{"compound": "clean m-HfO₂(001)", "system": "surface Hf atom (bonded to 6 O; 0.9 Å below the adsorbate-free surface's top heavy atom) beside reacted SiH4 (split into SiH3 (on Hf and O) and H (on Hf)), areal coverage of 0.95 per square nanometer", "method": "r2SCAN ΔSCF on r2SCAN+rVV10 geometries", "remark": "its lab check passed, but had no case like this; the surface is metastable, as it has a lower form; other products may be lower; less sure for a transition metal in a compound", "Hf 4f7/2 relative binding energy (substrate line set to zero) [eV]": 0.00, "initial-state term of ΔE_B(Hf 4f7/2) relative to the substrate line [eV]": -0.16, "relaxation contribution to the Hf 4f7/2 chemical shift with respect to the substrate peak [eV]": 0.16}